reaction Rh(hfac)(CO)2* → Rh(CO)2* + hfac* on Rh(211) precovered with 10.1 H per nm², 1.78 nm² cell, hfac: hexafluoroacetylacetonate by rev-vdW-DF2 (remark: the barrier may be far too high, as the path may not begin at the reactant's lowest pose; DFT didn't follow the whole path) => rhodium-oxygen distance in the activated complex (bond being broken) 2.21 Å, rigid-slab imaginary frequency at the first-order saddle point, given as a positive number 78 cm-1, net atomic Bader charges summed over the adsorbate in the transition state -0.82 e, ZPE difference between transition state and initial state -0.02 eV
Rh(CH₂CHCH₂)(CO)₂(ad) → Rh(CH₂CHCH₂)(CO)(ad) + CO(ad) on RhSi(011) (MnP prototype, axis lengths b < a < c, Si-terminated) with Si precoverage 12.6 nm⁻², supercell area of 1.58 nm² by rev-vdW-DF2 (remark: the barrier may be too high, as the path starts above the reactants' lowest state; the search may have missed a lower arrangement of the layer) => rhodium-oxygen distance in the activated complex (bond being broken) 2.54 Å, rigid-slab imaginary frequency at the first-order saddle point, given as a positive number 123 cm-1, net atomic Bader charges summed over the adsorbate in the transition state -2.10 e, ZPE difference between transition state and initial state -0.03 eV